Crystal  Case  Functional  Remark  Result
W at the Σ17 (530)[001] symmetric tilt grain boundary in bcc Mo  substituting for Mo 2.6 Å from the boundary plane, one solute atom per 0.87 nm²  r2SCAN meta-GGA  this method missed its lab check  segregation energy from a substitutional site in bulk Mo (negative if bound) 0.07 eV
intermediate of the gas-phase insertion Ti(N(CH3)2)2Cl2 + SiH2 → Ti(N(CH3)2)2(SiH2Cl)Cl  singlet state, off-pathway, with both old and new bonds present  PBE0-D3(BJ)//ωB97X-D3(BJ)  not checked against measurements  enthalpy at 298 K relative to the separated reactants -112.3 kJ/mol